Calculations on the (110) face of orthorhombic Zn3BeO4 (Pmn21) (BeO-terminated, with ZnO beneath) with r2SCAN yield a direction-averaged surface stress (tensile positive) of -0.7 N/m.